Computed values

We ran RPBE//rev-vdW-DF2 on CH3NHCCH2* dissociation to CH2CNHCH2* + H* at the (111) surface of rhodium (remark: not checked against measurements) and found that its reaction energy (each species adsorbed separately) is 0.09 eV. We ran ωB97M-V//ωB97X-D3(BJ) on dissociative electron ionisation of an isolated SnCl2I2 molecule into SnCl2I⁺, atomic iodine and 2 outgoing electrons (remark: not checked against measurements) and found that its thermochemical threshold energy at 0 K is 10.58 eV.